Q: What does r2SCAN+rVV10 give for the (110) facet of Au₂CHgO₄ (space group #1) (remark: may be polar)?
A: The surface energy γ is 0.50 J/m^2.

Q: What does r²SCAN give for AlPd₄Sr (space group #123)?
A: The cell volume per atom is 17.1 Å3/atom.

Q: What does r²SCAN give for Zr3SnO8 (space group P-4m2)?
A: The calculated E_gap is 4.10 eV.

Q: What does HSE06 give for AlCuMg₃Te₅ (space group #4)?
A: The calculated E_gap is 2.73 eV.

Task: estimate the r2SCAN+U result for the (213̄1) facet of Mg₃Mn₃O₁₆V₄ (space group #155) (remark: perhaps lowered by a distortion).
Answer: surface energy γ 1.02 J/m^2

Q: What does r²SCAN give for MgN₂OTi₂ (space group #139)?
A: The G is 179 GPa and the Young's modulus is 430 GPa.

Q: What does r²SCAN give for zircon-type cerium(IV) silicate?
A: The calculated density is 5.06 g/cc, the formation energy ΔE_cp relative to the most competing phases is 22 meV per atom and the E_coh per atom is 6.68 eV/atom.

Q: What does r²SCAN give for Co₃O₆Y (space group #12)?
A: The magnetic moment is 0.00 μ_B/atom.

Task: estimate the r²SCAN result for CsNa2SrPd6B2 (space group P6/mmm).
Answer: cell volume per atom 19.1 Å3/atom

Q: What does r²SCAN give for In₂Pd (space group #229)?
A: The cell volume per atom is 20.9 Å3/atom.

Task: estimate the r²SCAN result for BeCoNiSi (space group #4).
Answer: calculated density 6.41 g/cc, formation energy ΔE_cp relative to the most competing phases 104 meV per atom, E_coh per atom 4.87 eV/atom and D(E_F) 0.18 per eV per atom

Task: estimate the r²SCAN result for the (101) facet of thorium pyrophosphate (ThP₂O₇) (space group #2).
Answer: surface energy γ 0.70 J/m^2

Task: estimate the r²SCAN result for Li3SbTe3 (space group Pna21).
Answer: magnetic moment 0.00 μ_B/atom

Q: What does r²SCAN give for the (0001) facet of Ga₂N₂Ti₃ (space group #194)?
A: The surface energy γ is 1.19 J/m^2.

Task: estimate the r²SCAN result for Mo36N19 (space group Cm).
Answer: cell volume per atom 11.8 Å3/atom

Task: estimate the the study of a defect (r2SCAN+rVV10, against HSE06's band edges, with one trapped carrier's self-interaction removed) result for a Na_Cd center in Cd₄ClPS₂ (space group #82).
Answer: impurity formation energy for a Fermi level at the center of the band gap 1.96 eV